According to r2SCAN+rVV10, a neutral Mn-on-Ge antisite in Mn2NiGe (space group P4/mmm) (32-atom cell, from the pure elements) has a defect formation energy of 0.9 eV.